Ti3Si5C8 in P3m1, no. 156 by hybrid DFT (HSE06) -> V/N 11.3 Å3/atom
Pb3SnSe2Te2 in P4/mmm by LAK (remark: doubtful: it includes the strain energy of another functional's geometry) -> E_form -0.44 eV/atom